At the HSE06 ΔSCF on r²SCAN geometries level, an In atom (with a share of the trapped electrons; neighbours O at 2.18, 2.23, 2.28 and 2.38 Å; nearest metal Zn at 2.57 Å; 1.72 Å from the defect) at an O vacancy holding one H (charge -1; as H on metal; the missing O was bonded to 3 In and 1 Zn; nearest metals In at 1.7 Å, Zn at 2.0 Å, In at 2.5 Å, In at 2.7 Å and In at 2.8 Å) in low-density non-crystalline InGaZnO$_4$ (mass density 5.53 g/cm³) (remark: not checked against measurements; a learned potential made the glass; it may ionize in a larger cell; metals trap two of the electrons, and in HSE06 such forms are almost never as stable as charge +1; without the cell's charged background, about 0.2 eV higher per unit of positive charge) shows an In 3d binding energy relative to the average for indium in the defect-free film of -0.72 eV.

At the HSE06 ΔSCF on r²SCAN geometries level, an In atom (neighbours O at 2.14, 2.17, 2.22, 2.26 and 2.31 Å; H at 1.97 Å; nearest metal Zn at 3.02 Å; 1.97 Å from the defect) at an O vacancy holding one H (charge +1; as H on metal; the missing O was bonded to 2 In, 1 Ga and 1 Zn; nearest metals In at 2.1 Å, Zn at 2.2 Å, In at 2.2 Å, Ga at 2.5 Å and Zn at 3.0 Å) in amorphous In-Ga-Zn oxide (In:Ga:Zn = 2:1:1) (remark: not checked against measurements; a learned potential made the glass; without the cell's charged background, about 0.2 eV higher per unit of positive charge) shows an In 3d binding energy relative to the average for indium in the defect-free film of 0.26 eV.

At the PBEsol ΔSCF on r²SCAN geometries level, C on O's site next to a vacancy of O in bixbyite In2O3 (space group Ia-3) (charge 0, atom: In with 4 O at 2.09 to 2.31 Å and 1 C at 2.12 Å, 2.1 Å from the defect) (remark: such values missed their lab check, which had only other elements) shows an In 3d XPS chemical shift vs. the equivalent site in the defect-free crystal of -0.29 eV and a ΔE$_B$(In 3d) relative to the perfect-crystal In site average of -0.28 eV.

At the LAK ΔSCF on r²SCAN geometries level, an In atom (neighbours O at 2.00, 2.11, 2.20 and 2.23 Å; H at 1.84 Å; nearest metal Zn at 3.17 Å; 1.84 Å from the defect) at an O vacancy holding two H (charge +2; as one H on metal and a hydroxyl; the missing O was bonded to 4 In; nearest metals In at 1.9 Å, In at 2.2 Å, In at 2.3 Å, In at 2.3 Å and Zn at 3.5 Å) in amorphous oxide of In and Zn in the atomic ratio 1:1 (remark: not checked against measurements; a learned potential made the glass; without the cell's charged background, about 0.2 eV higher per unit of positive charge) shows an In 3d binding energy relative to the average for indium in the defect-free film of 0.32 eV.